Simulation summary

Task: estimate the GGA-PBEsol result for InGaAl2O6 in Cm (remark: without LO-TO splitting).
Answer: highest phonon wavenumber at q = 0 (without LO–TO splitting) 791 cm-1

Q: What does r²SCAN give for VTiNbO6 in Cm (+3% biaxial strain in the (001) plane, other dimensions held)?
A: The maximum site-projected spin moment is 1.783 Bohr magnetons.

Task: estimate the PBE+U result for Sr8CaEuSi6 in I4/m.
Answer: maximum site-projected spin moment 6.760 Bohr magnetons

Q: What does GGA-PBEsol give for Cu3Sn in P63/mmc (-3% biaxial strain in the (0001) plane, other dimensions held)?
A: The mean density of states in a window of roughly ±0.2 eV centred on EF is 0.238 states/eV per atom.

Q: What does GFN1-xTB (tight binding) give for Si5Ge3Sn2 in R3m (+1.5% biaxial strain in the (0001) plane, other dimensions held)?
A: The strain energy Es is 4.793 meV/atom and the average in-plane stress (tensile positive) is 2.029 GPa.

Task: estimate the GGA-PBEsol result for AlB2-type YB2 in P6/mmm (+2% biaxial strain in the (0001) plane).
Answer: mean density of states in a window of roughly ±0.2 eV centred on EF 0.319 states/eV per atom and average Fermi velocity 6.027 10⁵ m/s

Q: What does WC give for a two-dimensional crystal of scandium trichloride (remark: doubtful: it includes the strain energy of another functional's geometry)?
A: The formation enthalpy is -2.21 eV per atom.

Task: estimate the GGA-PBE result for ScGaO3 in R32 (-2.4% biaxial strain in the (0001) plane) (remark: without LO-TO splitting).
Answer: highest phonon wavenumber at q = 0 (without LO–TO splitting) 659 cm-1